First-principles data

Ni2SiP4O14 (C2/c, monoclinic), for T = 300 K by r²SCAN+U -> cubic forces at classical thermal displacements percent of harmonic 13, four phonon percent of heat carrying phonons scattering 15, tunnelling percent of conductivity 21
copper zinc tin sulphide (I-42m, tetragonal) by HSE06 + spin-orbit coupling -> undoped conductivity over relaxation time (a, 600 K) 6.5e-05 ×10¹⁸ per Ω m s, undoped conductivity over relaxation time (a, 900 K) 0.0053 ×10¹⁸ per Ω m s, undoped conductivity over relaxation time (c, 600 K) 6.2e-05 ×10¹⁸ per Ω m s, undoped conductivity over relaxation time (c, 900 K) 0.0050 ×10¹⁸ per Ω m s
kesterite SnZnCuAgSe4 by r²SCAN + spin-orbit coupling (remark: The undoped crystal's own electrons and holes change the coefficient by 10 μV/K or more up to 10¹⁸ per cm³ at 300 K, up to 10¹⁹ at 600 K and up to 10²⁰ at 900 K, and the second set's often at heavier doping and lower temperature too. Those values, of which some even have their sign reversed, hang on the gap, and on giving electrons and holes the same relaxation time. r2SCAN usually makes a gap too narrow. HSE06 gives these bands a gap of 0.75 eV) -> undoped Seebeck coefficient (a, 300 K) -162 μV/K, undoped Seebeck coefficient (a, 600 K) -103 μV/K, undoped Seebeck coefficient (a, 900 K) -99 μV/K, undoped Seebeck coefficient (c, 300 K) -149 μV/K, undoped Seebeck coefficient (c, 600 K) -91 μV/K, undoped Seebeck coefficient (c, 900 K) -67 μV/K
Gd2BaSe4 (Pnma, orthorhombic), for T = 300 K by r²SCAN+rVV10 -> frequency below which heat is carried in 100 nm grains (50%) 49 cm-1, frequency below which heat is carried in 100 nm grains (90%) 106 cm-1
InBi2AgS5 (Cmc2_1, orthorhombic) by HSE06 + spin-orbit coupling -> undoped Seebeck coefficient with scattering by density of states (900 K) -498 μV/K
strontium magnesium tantalate (P-3m1, trigonal), free carriers (electrons) by r²SCAN + spin-orbit coupling -> Seebeck coefficient at 900 K (doping 1e+18 per cm³) -677 μV/K, Seebeck coefficient at 900 K (doping 1e+19 per cm³) -480 μV/K, Seebeck coefficient at 900 K (doping 1e+20 per cm³) -293 μV/K, Seebeck coefficient at 900 K (doping 1e+21 per cm³) -146 μV/K
WSr2O5 (C2/c, monoclinic), free carriers (electrons) by HSE06 + spin-orbit coupling -> highest power factor over relaxation time (with a coefficient of at least 100 microvolt per K, 300 K) 5.0 ×10¹⁰ W/(m K² s)
Ca3WO6 (R-3), at 300 K by r2SCAN -> frequency below which heat is carried (50%) 59 cm-1, frequency below which heat is carried (90%) 156 cm-1
NiPS3 (C2/m), at 600 K by r²SCAN+rVV10 -> lattice thermal conductivity 4.5 W/(m K), isotopically pure lattice thermal conductivity 4.5 W/(m K), lattice thermal conductivity in 100 nm grains 3.2 W/(m K), lattice thermal diffusivity 2.1 mm²/s, isochoric heat capacity 2.14 MJ/(m³ K), heat capacity weighted anharmonic linewidth percent of frequency 2.5
GaInCu2O4 (P-3m1, trigonal) by r2SCAN (remark: without LO-TO splitting) -> highest zone-center phonon frequency 739 cm⁻¹
PdUAs2 (P4/nmm, tetragonal) by r2SCAN -> volume 19 Å³ per atom
AlBa3Sb3 (Cmce, orthorhombic), for T = 300 K by r²SCAN+rVV10 -> lattice thermal conductivity 1.2 W/(m K), isotopically pure lattice thermal conductivity 1.2 W/(m K), lattice thermal conductivity in 100 nm grains 0.86 W/(m K), lattice thermal diffusivity 1.1 mm²/s, isochoric heat capacity 1.04 MJ/(m³ K), heat capacity weighted anharmonic linewidth percent of frequency 1.4